Pt_Ga in wurtzite GaN (P63mc, no. 186) (charge 0, spin 3/2, about C3v symmetry, nucleus: Ga with 4 N at 1.94 to 1.95 Å, 3.22 Å from the atom with the most spin, mean of 3 alike) was studied in r2SCAN on HSE06 geometries, where its ⁶⁹Ga quadrupole coupling constant equals 4.62 MHz and its Voronoi spin population of the atom equals 0.006 electrons.